{"formula": "BeCdSe2", "sg": "Pmc21", "case": "(010) surface, 7.0 Å film", "xc": "HSE06+BSE", "E_b (lowest direct exciton) [eV]": 0.678, "excitation energy of the lowest-lying bright excitonic state [eV]": 2.159}
{"formula": "Mg2RuH6", "sg": "Fm-3m", "case": "(111) surface, 7.6 Å film", "xc": "HSE06+BSE", "E_b (lowest direct exciton) [eV]": 1.354, "excitation energy of the lowest-lying bright excitonic state [eV]": 3.466}